Simulation summary

1. structurally rearranged amorphous Si₃N₄ surface bearing NH₂ and NH groups, recoil ejection of Si(NH2) from the surface, kick along the outward normal to the group Si(NH2) as a whole, which has 3 Si-N bonds to the surface and whose Si lies 2.25 Å below the highest atom, 1.16 nm² cell at 0 K, one trajectory after a recoil of 15.18 eV, the departing fragment being the kicked atoms with any ligands that hung on them, less any that have broken away: r2SCAN molecular dynamics (remark: a learned potential made the glass) kinetic energy associated with the fragment's normal velocity at 132.42 fs 0.25 eV, kinetic energy associated with the fragment's normal velocity at 186.79 fs 0.32 eV
2. reaction Hf(N(CH3)2)Cp(NH)* → Hf(N(CH3)2)(Cp)* + NH* on Hf/N-terminated HfN(100): rev-vdW-DF2 length of the breaking Hf-N bond in the transition state 3.08 Å, magnitude of the TS imaginary frequency with the slab atoms held fixed 185 1/cm, total net Bader charge of the adsorbed species in the TS geometry -1.04 e, zero-point energy correction to the forward activation energy -0.06 eV
3. Si–Si oxidation by HO₂⁻(aq) in silicon modeled as the SiH₂(SiH₃)-SiH₃ cluster, 4 further explicit waters, etchant at 1 mol/L, multistep oxidation: PBE0-D3(BJ)/SMD//B3LYP-D4 (remark: this method missed its lab check) complexation free energy at 25 °C (reactant complex minus separated reactants) 20.7 kJ/mol, ΔG‡(TS1) vs. separated reactants (Si–O formation, 25 °C) 37.5 kJ/mol, relative Gibbs energy of the intermediate (bond unbroken, 25 °C, separated reactants = 0) 21.4 kJ/mol, free energy of the second transition state (Si–O bond forming, Si–Si and O–O bonds breaking, hydrogen transfer) with respect to the isolated reactants at 25 °C 50.8 kJ/mol, product-complex free energy at 25 °C, referenced to the free reactants -470.8 kJ/mol
4. the reaction CH3CCH3* → CH3CCH2* + H* on Al/Cu-terminated η2-CuAl(001) (axes b < c < a): RPBE//rev-vdW-DF2 E_a from the adsorbed reactant 1.10 eV
5. pristine m-ZrO₂(001), ordered monolayer of C6H6O (R-OH → RO* + H*, R = phenyl, H* on a surface anion), 2.48 molecules per nm², 2 per cell: rev-vdW-DF2 mean number of adsorbate–substrate bonds 2 per molecule, average distance from the adsorbate's O to the surface Zr atoms it is bonded to 2.21 Å
6. amorphous Ga-Zn oxide (Ga:Zn = 1:1), Ga atom (neighbours O at 1.86, 1.90 and 1.91 Å; H at 1.56 Å; nearest metal Ga at 2.93 Å; 1.56 Å from the defect) at an O vacancy holding one H (charge -1; as H on metal; the missing O was bonded to 1 Ga and 3 Zn; nearest metals Ga at 1.8 Å, Zn at 2.6 Å, Zn at 2.6 Å, Zn at 2.7 Å and Ga at 2.8 Å): HSE06 on r2SCAN geometries (remark: such values missed their lab check; a learned potential made the glass; metals trap two of the electrons; includes a lasting rearrangement of the glass; the sign means little, as η is near 1) ⁷¹Ga QCC (C_Q) 18.6 MHz, electric-field-gradient (EFG) asymmetry η 0.94
7. In-Ga-Zn oxide (amorphous, 1:3:6 metal atomic ratio), O atom (bonded to 1 In, 1 Ga and 2 Zn; to 1 Ga and 2 Zn without the defect; 3.92 Å from the defect) at interstitial H (charge -1; as H on metal; nearest metals Zn at 1.7 Å, Zn at 1.8 Å, Zn at 1.9 Å, Zn at 2.4 Å and Ga at 3.1 Å): r²SCAN (remark: such values missed their lab check; a learned potential made the glass; usually not the lowest form at this charge; includes a lasting rearrangement of the glass) nuclear quadrupole coupling constant C_Q of ¹⁷O -3.10 MHz, electric-field-gradient (EFG) asymmetry η 0.24
8. In-Ga-Zn oxide (amorphous, 2:1:3 metal atomic ratio), O atom (bonded to 2 Ga and 1 Zn at 1.82 to 1.94 Å), defect-free, quenched sample 3: LAK on r2SCAN geometries (remark: such values missed their lab check; a learned potential made the glass) nuclear quadrupole coupling constant C_Q of ¹⁷O 4.82 MHz
9. bare C54-TiSi2(001), Ta atom (bonded to 4 N, and to 2 Si of the surface) of intact adsorbed Ta(NtBu)(NEt2)3, coverage 0.64 per nm²: r2SCAN+rVV10 (remark: the thin slab distorts; the surface is metastable, as it has a lower form; partly dissociated, with a bond stretched by over 18%; at best metastable, as a reacted form is lower; a bond of the surface opens) minimum bond distance r_min(Ta–N) 1.79 Å, maximum Ta–N bond length 2.40 Å, minimum Ta–Si bond distance to the substrate 2.78 Å, maximum bond length r_max(Ta–Si_surf) 2.89 Å, height z (z = 0 at the top heavy atom of the adsorbate-free surface) 2.4 Å
10. Ta4N5 in I4/m, Fe on N's site, the lowest of the inequivalent sites: optB86b-vdW on r2SCAN geometries (remark: not checked against measurements) defect formation energy of dissolved Fe, chemical potentials set by bulk Fe and N₂ 3.38 eV
11. gaseous C2H3Cl, name: chloroethylene: G0W0@ωB97X-D3(BJ)//ωB97X-D3(BJ) (remark: not checked against measurements) BE of occupied level 8 (levels counted from the highest, degeneracies grouped) 24.1 eV, BE of occupied level 9 (levels counted from the highest, degeneracies grouped) 27.1 eV
12. CF₂* dissociation to CF* + F* at the (100) surface of rhodium: optB88-vdW//rev-vdW-DF2 (remark: the same calculation in rev-vdW-DF2 missed its lab check) E_a from the adsorbed reactant 0.30 eV